First-principles data

When an O atom (bonded to 2 In and 1 Ga; 3.00 Å from the defect) at interstitial H (charge -1; as H on metal; nearest metals Zn at 1.6 Å, In at 2.5 Å, Zn at 2.7 Å, Zn at 3.0 Å and In at 3.1 Å) in amorphous InGaZnO4 of low density (4.75 g/cm³) is calculated with DFT (r2SCAN) (remark: such values missed their lab check; a learned potential made the glass; usually not the lowest form at this charge; includes a lasting rearrangement of the glass), the C_Q(¹⁷O) is 5.36 MHz and the electric-field-gradient (EFG) asymmetry η is 0.39.

We ran HSE06 on r²SCAN geometries on an O atom (bonded to 1 In and 3 Zn; 3.93 Å from the defect) at an O vacancy (charge +2; the missing O was bonded to 4 In; nearest metals In at 2.2 Å, In at 2.4 Å, In at 2.4 Å, In at 2.4 Å and Zn at 3.6 Å) in amorphous multicomponent oxide with In, Ga and Zn cations in a mole ratio of 5:1:3 (remark: such values missed their lab check; a learned potential made the glass; the sign means little, as η is near 1) and found that its C_Q(¹⁷O) is 2.16 MHz.

When an O atom (bonded to 3 In at 2.12 to 2.17 Å) in amorphous indium gallium oxide with an atomic In:Ga ratio of 3:1 (quenched structure 3, no defects) is calculated with r²SCAN with semicore states (remark: such values missed their lab check; a learned potential made the glass), the C_Q(¹⁷O) is 3.58 MHz.

When an O atom (bonded to 4 In; 3.50 Å from the defect) at interstitial H (charge +1; as a hydroxyl; nearest metals In at 2.6 Å, In at 2.7 Å, In at 2.8 Å, In at 2.9 Å and In at 3.1 Å) in a-In2O3 is calculated with LAK on r²SCAN geometries (remark: such values missed their lab check; a learned potential made the glass), the C_Q(¹⁷O) is -1.86 MHz.

When an O atom (bonded to 3 In and 1 Zn; 3.86 Å from the defect) at interstitial H (charge -1; as H on metal; nearest metals In at 1.7 Å, In at 2.1 Å, In at 3.1 Å, Ga at 3.2 Å and Ga at 3.4 Å) in amorphous multicomponent oxide with In, Ga and Zn cations in a mole ratio of 4:1:1 is calculated with HSE06 on r²SCAN geometries (remark: such values missed their lab check; a learned potential made the glass; usually not the lowest form at this charge), the C_Q(¹⁷O) is 2.98 MHz.

We ran HSE06 on r²SCAN geometries on an O atom (bonded to 2 In and 1 Ga; 2.46 Å from the defect) at an O vacancy holding two H (charge 0; as two H on metals; the missing O was bonded to 3 In and 1 Ga; nearest metals Ga at 1.9 Å, In at 2.2 Å, In at 2.3 Å, In at 2.5 Å and In at 3.4 Å) in amorphous indium gallium oxide with an atomic In:Ga ratio of 2:1 (remark: such values missed their lab check; a learned potential made the glass) and found that its C_Q(¹⁷O) is 4.07 MHz.

We ran HSE06 on r²SCAN geometries on an O atom (bonded to 1 In, 1 Ga and 1 Zn; 3.33 Å from the defect) at interstitial H (charge +1; as a hydroxyl; nearest metals Ga at 2.5 Å, Zn at 2.5 Å, Zn at 2.6 Å, Zn at 2.7 Å and In at 2.8 Å) in amorphous multicomponent oxide with In, Ga and Zn cations in a mole ratio of 1:1:4 (remark: such values missed their lab check; a learned potential made the glass) and found that its C_Q(¹⁷O) is 5.20 MHz.

We ran HSE06 on r²SCAN geometries on an O atom (bonded to 2 In and 1 Zn; 3.59 Å from the defect) at interstitial H (charge +1; as a hydroxyl; nearest metals Zn at 2.3 Å, In at 2.6 Å, In at 2.8 Å, Ga at 2.8 Å and Zn at 3.3 Å) in amorphous multicomponent oxide with In, Ga and Zn cations in a mole ratio of 1:1:2 (remark: such values missed their lab check; a learned potential made the glass) and found that its C_Q(¹⁷O) is 6.06 MHz.

When an O atom (bonded to 1 In and 2 Ga; to 2 In and 2 Ga without the defect; 1.44 Å from the defect) at interstitial H (charge +1; as a hydroxyl; nearest metals Ga at 2.5 Å, Ga at 2.5 Å, In at 2.6 Å, Ga at 2.7 Å and In at 3.1 Å) in amorphous In-Ga-Zn oxide (In:Ga:Zn = 2:2:1) is calculated with LAK on r²SCAN geometries (remark: such values missed their lab check; a learned potential made the glass), the C_Q(¹⁷O) is 2.04 MHz.

We ran LAK on r²SCAN geometries on an O atom (bonded to 1 Ga and 3 Zn; 3.59 Å from the defect) at an O vacancy (charge 0; the missing O was bonded to 1 In, 1 Ga and 2 Zn; nearest metals Ga at 1.7 Å, Zn at 1.7 Å, Zn at 1.9 Å, In at 2.8 Å and Ga at 3.5 Å) in amorphous multicomponent oxide with In, Ga and Zn cations in a mole ratio of 1:3:6 (remark: such values missed their lab check; a learned potential made the glass) and found that its C_Q(¹⁷O) is 3.89 MHz.

When an O atom (bonded to 2 In and 1 Ga; 3.08 Å from the defect) at an O vacancy holding one H (charge +1; as H on metal; the missing O was bonded to 2 In and 1 Ga; nearest metals Ga at 1.6 Å, In at 2.2 Å, In at 2.6 Å, In at 3.2 Å and In at 3.6 Å) in amorphous In-Ga-Zn oxide (In:Ga:Zn = 3:1:1) is calculated with HSE06 on r²SCAN geometries (remark: such values missed their lab check; a learned potential made the glass), the C_Q(¹⁷O) is 5.75 MHz.

We ran LAK on r²SCAN geometries on an O atom (bonded to 1 Ga and 2 Zn at 1.82 to 1.97 Å) (the lower in coupling of 2 such) in amorphous Ga-Zn oxide (Ga:Zn = 1:5) (defect-free, quenched sample 1) (remark: such values missed their lab check; a learned potential made the glass) and found that its C_Q(¹⁷O) is 4.97 MHz.

We ran LAK on r²SCAN geometries on an O atom (bonded to 2 In and 1 Ga; to 3 In and 1 Ga without the defect; 3.40 Å from the defect) at an O vacancy holding two H (charge +2; as one H on metal and a hydroxyl; the missing O was bonded to 2 Ga and 1 Zn; nearest metals Ga at 1.8 Å, Ga at 1.9 Å, Zn at 2.1 Å, Ga at 2.5 Å and Ga at 3.7 Å) in amorphous multicomponent oxide with In, Ga and Zn cations in a mole ratio of 2:1:1 (remark: such values missed their lab check; a learned potential made the glass) and found that its C_Q(¹⁷O) is -3.89 MHz.

We ran LAK on r²SCAN geometries on an O atom (bonded to 3 Ga; to 1 In and 3 Ga without the defect; 3.28 Å from the defect) at an O vacancy (charge +2; the missing O was bonded to 1 In and 2 Ga; nearest metals Ga at 2.4 Å, In at 2.5 Å, Ga at 2.9 Å, Ga at 2.9 Å and Ga at 3.3 Å) in amorphous multicomponent oxide with In, Ga and Zn cations in a mole ratio of 1:4:1 (remark: such values missed their lab check; a learned potential made the glass) and found that its C_Q(¹⁷O) is -3.06 MHz.

When an O atom (bonded to 3 In and 1 Zn at 1.95 to 2.64 Å) in amorphous multicomponent oxide with In, Ga and Zn cations in a mole ratio of 2:1:2 (quenched structure 4, no defects) is calculated with DFT (r2SCAN) (remark: such values missed their lab check; a learned potential made the glass), the C_Q(¹⁷O) is 2.72 MHz and the electric-field-gradient (EFG) asymmetry η is 0.40.

We ran DFT (r2SCAN) on an O atom (bonded to 3 In and 1 Zn; 3.16 Å from the defect) at an O vacancy holding one H (charge +1; as H on metal; the missing O was bonded to 3 In; nearest metals In at 2.0 Å, In at 2.2 Å, In at 2.2 Å, Ga at 3.0 Å and Zn at 3.1 Å) in amorphous multicomponent oxide with In, Ga and Zn cations in a mole ratio of 4:2:3 (remark: such values missed their lab check; a learned potential made the glass) and found that its C_Q(¹⁷O) is -3.87 MHz and its electric-field-gradient (EFG) asymmetry η is 0.46.

We ran HSE06 on r²SCAN geometries on an O atom (neighbours Zn at 1.91 Å (which has 4 O), Zn at 1.93 Å (3 O), In at 2.19 Å (5 O), In at 2.41 Å (6 O); 3.43 Å from the defect) at an O vacancy (charge +2; the missing O was bonded to 2 In and 1 Zn; nearest metals In at 2.0 Å, In at 2.1 Å, Zn at 2.8 Å, Zn at 3.3 Å and Zn at 3.5 Å) in amorphous indium zinc oxide with an atomic In:Zn ratio of 1:1 (remark: such values missed their lab check; a learned potential made the glass) and found that its C_Q(¹⁷O) is 2.86 MHz and its electric-field-gradient (EFG) asymmetry η is 0.31.

We ran LAK on r²SCAN geometries on an O atom (bonded to 1 In and 3 Zn; 3.35 Å from the defect) at an O vacancy (charge 0; the missing O was bonded to 2 Ga and 1 Zn; nearest metals Ga at 1.6 Å, Ga at 1.7 Å, Zn at 1.8 Å, Ga at 3.7 Å and Zn at 3.9 Å) in amorphous multicomponent oxide with In, Ga and Zn cations in a mole ratio of 1:3:2 (remark: such values missed their lab check; a learned potential made the glass; the sign means little, as η is near 1) and found that its C_Q(¹⁷O) is 2.39 MHz.

We ran DFT (r2SCAN) on an O atom (bonded to 3 Zn; 3.33 Å from the defect) at an O vacancy holding one H (charge +1; as H on metal; the missing O was bonded to 3 In and 1 Zn; nearest metals Zn at 2.1 Å, In at 2.1 Å, In at 2.6 Å, In at 3.1 Å and In at 3.2 Å) in amorphous In-Zn oxide (In:Zn = 1:2) (remark: such values missed their lab check; a learned potential made the glass) and found that its C_Q(¹⁷O) is 4.90 MHz and its electric-field-gradient (EFG) asymmetry η is 0.32.

We ran r²SCAN with semicore states on an O atom (bonded to 2 In and 1 Ga at 1.86 to 2.17 Å) in amorphous indium gallium oxide with an atomic In:Ga ratio of 1:1 (quenched structure 2, no defects) (remark: such values missed their lab check; a learned potential made the glass) and found that its C_Q(¹⁷O) is 5.48 MHz.

When an O atom (bonded to 3 In and 2 Zn; 3.70 Å from the defect) at interstitial H (charge -1; as a hydroxyl; nearest metals Zn at 2.5 Å, Zn at 2.6 Å, In at 2.7 Å, In at 2.9 Å and Zn at 2.9 Å) in amorphous multicomponent oxide with In, Ga and Zn cations in a mole ratio of 2:1:3 is calculated with HSE06 on r²SCAN geometries (remark: such values missed their lab check; a learned potential made the glass; it may ionize in a larger cell; metals trap two of the electrons, and in HSE06 such forms are almost never as stable as charge +1), the C_Q(¹⁷O) is 1.22 MHz.

We ran LAK on r²SCAN geometries on an O atom (neighbours Ga at 1.88 Å (which has 4 O), Ga at 1.92 Å (5 O), Ga at 1.93 Å (4 O), Zn at 2.30 Å (5 O); 2.41 Å from the defect) at interstitial H (charge -1; as H on metal; nearest metals Ga at 1.7 Å, Zn at 1.7 Å, Ga at 2.5 Å, Zn at 2.7 Å and Ga at 3.0 Å) in amorphous In-Ga-Zn oxide (In:Ga:Zn = 1:2:1) (remark: such values missed their lab check; a learned potential made the glass; usually not the lowest form at this charge; includes a lasting rearrangement of the glass) and found that its C_Q(¹⁷O) is 3.98 MHz and its electric-field-gradient (EFG) asymmetry η is 0.32.

When an O atom (bonded to 3 In; to 4 In without the defect; 2.70 Å from the defect) at an O vacancy (charge +2; the missing O was bonded to 4 In; nearest metals In at 1.8 Å, In at 2.2 Å, In at 2.2 Å, In at 2.8 Å and In at 3.6 Å) in amorphous multicomponent oxide with In, Ga and Zn cations in a mole ratio of 5:1:6 is calculated with LAK on r²SCAN geometries (remark: such values missed their lab check; a learned potential made the glass; includes a lasting rearrangement of the glass), the C_Q(¹⁷O) is 4.33 MHz.

When an O atom (bonded to 2 Ga and 1 Zn; 2.48 Å from the defect) at an O vacancy holding one H (charge -1; as H on metal; the missing O was bonded to 1 In and 2 Ga; nearest metals Ga at 1.8 Å, Ga at 1.8 Å, In at 2.1 Å, Ga at 3.6 Å and Ga at 3.6 Å) in amorphous multicomponent oxide with In, Ga and Zn cations in a mole ratio of 2:3:1 is calculated with LAK on r²SCAN geometries (remark: such values missed their lab check; a learned potential made the glass; it may ionize in a larger cell; metals trap two of the electrons, and in HSE06 such forms are almost never as stable as charge +1; the sign means little, as η is near 1), the C_Q(¹⁷O) is 4.73 MHz.